Simulation summary

[MACE-MPA-0 (machine-learned potential)] trigonal PdNiIn₂Bi (P3m1): ΔH_f = -0.19 eV per atom
[LDA] tetragonal Nb₂WAl (P4/mmm) (remark: doubtful: it includes the strain energy of another functional's geometry): ΔH_f = -0.09 eV per atom
[HSE06] monoclinic K₂AlInSb₂ (P2₁/m), 4 + 4 superlattice: computed band-gap energy = 0.65 eV
[mBEEF] B2 CoGa: D(E) averaged from about 0.4 eV below to about 0.4 eV above E_F = 0.582 states/eV per atom
[r2SCANh] monoclinic SrY₂Se₂S₂ (P2/m), 3 + 3 superlattice: computed band-gap energy = 2.33 eV
[SCAN] HfTiTe4 (C2/m) (remark: doubtful: it includes the strain energy of another functional's geometry): ΔH_f = -0.80 eV per atom
[PBEsol] monoclinic ordered Ti₃Ta₀.₅Nb₀.₅ (P2₁/m), 2 + 2 superlattice: ΔH_f = 0.07 eV per atom
[r2SCAN] tetragonal HfTiFe₈Zn₂ (P4̄m2), 2 + 2 superlattice (remark: doubtful: it includes the strain energy of another functional's geometry): ΔH_f = -0.03 eV per atom
[HSE06] CsKRbAu3As2 (R-3m), 2 + 2 superlattice: ΔH_f = -0.55 eV per atom
[r2SCAN] Pd3Pt3Cu4 (P2/m), 1 + 1 superlattice: D(E) averaged from about 0.4 eV below to about 0.4 eV above E_F = 0.788 states/eV per atom
[PBEsol] orthorhombic Ta₃Ga (Cmcm) (remark: doubtful: two programs disagree under PBEsol): extinction coefficient at 589 nm = 3.120, extinction coefficient at 193 nm = 2.421
[LDA] hexagonal Mg₄NiPdAl₂ (P6̄m2), 3 + 3 superlattice (remark: doubtful: the k-mesh, or the interpolation on it, may be too coarse): D(E) averaged from about 0.4 eV below to about 0.4 eV above E_F = 0.334 states/eV per atom
[rev-vdW-DF2] monoclinic HfZrI₄Cl₂ (C2), 1 + 1 superlattice: volume = 34.5 A^3/atom
[v2-sregTM] tetragonal Ti₂Si (P4/nmm): D(E) averaged from about 0.4 eV below to about 0.4 eV above E_F = 0.881 states/eV per atom
[PBEsol] orthorhombic TiWSi₂O₈ (Pmm2), 2 + 2 superlattice: D(E) averaged from about 0.4 eV below to about 0.4 eV above E_F = 0.326 states/eV per atom, spin polarization near E_F = 19.87 %, max. atomic spin moment m_s = 0.306 μB
[HSE06+D3(BJ)] Ni3GeTe2, sheet, two layers, parallel, Te over Te: computed band-gap energy = 0.00 eV
[r2SCAN] tetragonal AgCu₂InBi₂ (P4̄m2): D(E) averaged from about 0.4 eV below to about 0.4 eV above E_F = 0.353 states/eV per atom
[SCAN] Y2CS (R3m) (remark: doubtful: it includes the strain energy of another functional's geometry): ΔH_f = -1.49 eV per atom
[r2SCAN] WMoRuRh (P4/mmm), 4 + 4 superlattice: theoretical density = 13.70 g/cm³, mean nearest-neighbour distance = 2.742 Å, unit-cell parameter a = 2.750 Å, unit-cell parameter c = 31.02 Å, mean bond length at the Rh site for 12-fold coordination = 2.751 Å, mean bond length at the Ru site for 12-fold coordination = 2.744 Å
[PET-OMAD-S (machine-learned potential)] triclinic Sr₂Li₂BiSbTe₆ (P1̄), 2 + 2 superlattice: volume = 31.5 A^3/atom
[HSE06] monoclinic Ba₂La₂Cu₂Se₃S₃ (Pm), 1 + 1 superlattice: theoretical density = 5.023 g/cm³, mean nearest-neighbour distance = 2.726 Å, unit-cell parameter a = 8.974 Å, lattice parameter b = 4.203 Å, unit-cell parameter c = 9.094 Å, angle between the a and c axes of the conventional cell = 102.5 °
[PBEsol] Sr4CdInSi2 (Pmm2), 1 + 1 superlattice: D(E) averaged from about 0.4 eV below to about 0.4 eV above E_F = 0.619 states/eV per atom
[PET-OMAD-S (machine-learned potential)] LiCuGeSe3 (P1), 1 + 1 superlattice: Voigt–Reuss–Hill shear modulus = 18.05 GPa, E_Hill = 47.98 GPa, largest normal-mode wavenumber at the simulation cell's Brillouin-zone center = 398.6 1/cm, Poisson's ratio (Voigt–Reuss–Hill average) = 0.329, v_L (polycrystal) = 3.835 km/s, polycrystalline transverse sound velocity = 1.937 km/s
[PBEsol] tetragonal MgCdTeSe (P4/mmm), 3 + 3 superlattice: D(E) averaged from about 0.4 eV below to about 0.4 eV above E_F = 0.196 states/eV per atom